[SevenNet-l3i5 (machine-learned potential)] Al3As2Sb (P3m1): shear modulus (Hill average) = 26.66 GPa, Young's modulus (Hill average) = 69.37 GPa, elastic constant C11 = 95.60 GPa, elastic constant C12 = 37.94 GPa, elastic constant C13 = 38.15 GPa, elastic constant C33 = 103.7 GPa
[MACE-MPA-0 (machine-learned potential)] CaY (Pm-3m): shear modulus (Hill average) = 13.68 GPa, Young's modulus (Hill average) = 35.24 GPa, elastic constant C11 = 34.25 GPa, elastic constant C12 = 24.46 GPa, elastic constant C44 = 26.38 GPa, Poisson's ratio (Hill average) = 0.288